Simulation summary

We ran r²SCAN with HSE06 band edges on Vac_N in monoclinic La5O2NS4 in No. 12 (remark: further charges may be stable) and found that its zero-phonon transition energy for electron capture by the q = +3 defect is 1.22 eV, its relaxation energy for electron capture in charge state +3 is 0.57 eV, its average phonon energy for electron capture in charge state +3 is 28 meV, its HR factor S, lower limit (e⁻ capture, charge state +3) is 20.7, its classical ΔEb for nonradiative electron capture at charge +3 is 0.18 eV and its Eem (radiative e⁻ capture, initial charge +3) is 0.65 eV.
We ran HSE06 on a random mixed crystal of ScNb0.25Ta0.75O4 in No. 13 and found that its calculated energy gap including spin-orbit interaction is 5.41 eV and its calculated bowing parameter b of the energy gap is 1.36 eV.
We ran HSE06 on the (310) surface of K2AuSb in Cmcm (ending in half a plane of K over Sb, half a plane of K and 2 Au, from the bulk band edges) and found that its ionization energy is 2.39 eV.
We ran r2SCAN on the (10-10) trigonal Zn4MgO5 surface in No. 156 (top layer Mg2Zn3O5, then Zn5O5 and, on the other side, top layer Zn5O5, then Mg2Zn3O5) and found that its avg. surface energy γs is 1.19 J/m², its occupied surface-state energy referenced to the valence band top is 0.36 eV and its mean direction-averaged surface stress (tensile positive) is -1.4 N/m.
When the (110) tetragonal NbHf4C4 surface in No. 87 (top layer HfC, then C and, on the other side, top layer Nb, then HfC) is calculated with r2SCAN, the avg. surface energy γs is 2.72 J/m² and the mean direction-averaged surface stress (tensile positive) is 0.5 N/m.
We ran r2SCAN on the (100) tetragonal ZnPd3Zr8 surface in No. 123 (top layer half a plane of Zr4Pd2, then Zr4PdZn) and found that its work function φ is 3.65 eV.
When the (110) surface of LaMg2NbN4 in Pmn21 (ending in La over N, from the bulk band edges) is calculated with r2SCAN, the CBM depth below vacuum is 0.46 eV.
When monoclinic Pb2Na2O3 in No. 12 is calculated with r²SCAN+rVV10, the ΔEf is -1.38 eV atom⁻¹.
We ran HSE06 on the F_O–Vac_Zr complex in monoclinic ZrHfO4 in No. 7 (long-range-ordered alloy) (remark: F_O–v_Zr(+1) can rearrange into a lower defect; the host may rearrange around F_O–v_Zr(+1); F_O–v_Zr can rearrange into a lower defect; shallow levels aren't counted) and found that its highest thermodynamically stable charge state is 1 e.
When the (100) surface of Ta3Ga2 in P4/mbm (ending in half a plane of Ta over Ga) is calculated with r2SCAN, the tensile surface stress τ averaged over in-plane directions is 1.9 N/m.
When rhombohedral Bi2Se2S in No. 160 is calculated with r²SCAN+rVV10, the monolayer thickness between outermost atomic centers is 6.89 Å, the monolayer strain on release from the crystal is -0.3 %, the repeat distance per layer in the bulk is 9.63 Å and the d_min (interlayer, atom to atom) is 3.64 Å.
When Hg_i in cinnabar HgTe is calculated with DD-RSH-CAM (remark: further charges may be stable), the charge-state transition level (2+/+) referenced to the VBM is 0.92 eV, the charge-state transition level (2+/+) under the CBM is 0.02 eV, the charge-state transition level (+/0) referenced to the VBM is 0.94 eV and the charge-state transition level (+/0) under the CBM is 0.00 eV.